| crystal | space group | case | functional | remark | result | lab value |
|---|---|---|---|---|---|---|
| Ta4Mo5 | I4/mmm | Hf substituting for Ta, 1 in 12 | r²SCAN+SOC | - | electronic DOS in a window of about ±0.4 eV centered on the Fermi energy 0.686 states/eV per atom | - |
| α-gallium oxide | - | - | r²SCAN | - | ΔHf -2.07 eV/atom | Ga2O3 (β, monoclinic, C2/m): formation enthalpy -1089.1 kJ/mol |
| rhombohedral Sr₅InAl₈ | R3̄m | - | HSE12 | - | electronic DOS in a window of about ±0.4 eV centered on the Fermi energy 0.338 states/eV per atom | - |
| lapieite (CuNiSbS₃) | - | (0 1 0) slab, slab thickness = 11.1 Å | HSE | - | ionisation energy 5.65 eV | - |
| tetragonal PtPd₉Sn₂ | P4/mmm | - | vdW-DF-cx | - | electronic DOS in a window of about ±0.4 eV centered on the Fermi energy 0.933 states/eV per atom | - |
| Mg4Rh5Ge | P4/mmm | (110) surface, 8.6 Å film | GGA-PBEsol | - | γ_surf 1.66 J/m² | - |
| Ni2CuS6 | C2/m | - | r²SCAN+D3(BJ) | - | electronic DOS in a window of about ±0.4 eV centered on the Fermi energy 0.539 states/eV per atom | - |
| L1₁-ordered PtCu | - | Mg replacing Pt, 1 out of 16 | N12 | - | electronic DOS in a window of about ±0.4 eV centered on the Fermi energy 0.469 states/eV per atom | - |
| GaAl3N2P2 | Cm | (010) surface, 5.2 Å film | MS-PBEl | - | ionisation energy 5.37 eV | - |
| tetragonal Ca₂Pd₄SnSi₃ | P4̄m2 | - | MVS | - | electronic DOS in a window of about ±0.4 eV centered on the Fermi energy 0.430 states/eV per atom | - |
| tetragonal RhPd₄Ni₄ | I4/mmm | - | PBEsol+DMFT | - | maximum dynamically screened moment of a d shell in the paramagnetic state 0.491 μ_B; largest instantaneous d-shell magnetic moment 1.275 μ_B; mass enhancement m*/m 2.042 | - |
| (1 0 0)-oriented tetragonal Pu₂Ni₂Sn surface | P4/mbm | slab thickness = 3.5 Å | GGA-PBEsol | not the ground state | E_vac − EF 2.95 eV | - |
| trigonal TlMnAlF₆ | P312 | S replacing F, 1 out of 18 | r²SCAN+rVV10 | - | ΔE_sub 4.23 eV | - |
| tetragonal iron trigallide | P4₂/mnm | Li replacing Fe, 1 out of 8 | PBEsol+DMFT | - | maximum dynamically screened moment of a d shell in the paramagnetic state 0.166 μ_B; largest instantaneous d-shell magnetic moment 1.654 μ_B | - |
| Pt5S8Se2 | P-3m1 | Br substituting for Se, 1 in 6 | PET-OMat-S+D3(BJ) (machine-learned potential) | doubtful: it relaxed to a cell whose proportions differ from the given one's by over 8% | ΔE_sub 0.30 eV | - |
| AuInBi | R-3m | - | BEEF-vdW | - | calculated band gap Eg 0.00 eV | - |
| monoclinic tribarium tungstate | C2/m | As replacing O (3-fold site), 1 out of 24 | GGA-PBEsol | - | ΔE_sub 5.26 eV | - |
| monoclinic Y₂Zn₅Si | P2₁/m | Cu replacing Zn (3-fold site), 1 out of 20 | SevenNet-l3i5 (machine-learned potential) | - | ΔE_sub 0.10 eV | - |
| KNa₂VO₄ | - | slab cut parallel to the (100) plane, approximately 14 Å thick, indexed in the ordered unit cell, with Se on the outermost O sites | GGA-PBEsol | - | conduction band minimum below the vacuum level 4.45 eV | - |
| monoclinic Zr₇ScPb₈ | Cm | - | r²SCAN | - | ρ 9.857 g/cc; mean NN distance 2.960 Å; a-axis length 11.63 Å; lattice parameter b 8.822 Å; c-axis lattice parameter 7.689 Å; conventional-cell β 90.24 deg | - |
| trigonal Sr₂Au₆Ge₃ | P31m | Zn replacing Au (3-fold site), 1 out of 18 | r²SCAN | - | electronic DOS in a window of about ±0.4 eV centered on the Fermi energy 0.368 states/eV per atom | - |
| CaPb2Te3 | Immm | - | GGA-PBEsol | - | compression modulus 43 GPa | - |
| rhombohedral Ba₃As₂O₈ | R3̄m | P replacing O (2-fold site), 1 out of 16 | GGA-PBEsol | - | M_tot per cell 1.001 μ_B | - |
| Rh3Cu | R-3m | - | MACE-MPA-0 (machine-learned potential) | - | softest optical mode frequency at q = 0 (negative if unstable) 85.70 cm^-1 | - |
| SrRh2As2 | P21/c | (001) surface, 12.6 Å film | r²SCAN | - | γ_surf 0.88 J/m² | - |
| triclinic PdGaF₆ | P1̄ | - | SOGGA | - | electronic DOS in a window of about ±0.4 eV centered on the Fermi energy 0.405 states/eV per atom | - |
| (0 0 1)-oriented tetragonal SrIr₄Ga₂Ge₄ surface | I4̄2m | slab thickness = 13.4 Å | HSE | - | calculated band gap Eg 0.00 eV | - |
| Cu2Ni3Ge2 | R-3m | - | MACE-MPA-0 (machine-learned potential) | - | ΔHf -0.17 eV/atom | - |
| orthorhombic Zr₂SeS | Imma | - | DFT-LDA | doubtful: it includes the strain energy of another functional's geometry | energy relative to the composition-weighted average of ZrS and ZrSe in their P4/nmm forms 27.36 meV per atom | - |
| (101̄0)-oriented hexagonal TiNbGe surface | P6̄2m | slab thickness = 5.9 Å | MACE-MPA-0 (machine-learned potential) | - | γ_surf 2.14 J/m² | - |
| trigonal Mg₃Y₃PdGa₂ | P31m | - | GGA-PBEsol | - | electronic DOS in a window of about ±0.4 eV centered on the Fermi energy 0.738 states/eV per atom | - |
| monoclinic BaSr₂Au₃O₆ | C2/m | - | HSE | - | ΔHf -1.23 eV/atom | - |